| formula | space group | method | result |
|---|---|---|---|
| YHfFe$_4$ | F$\bar{4}$3m | r2SCAN | net moment 1.14 μB per atom |
| BiSbSeTe$_2$ | P2/m | MACE-MPA-0+D3(BJ) (machine-learned potential) | bulk modulus 34 GPa |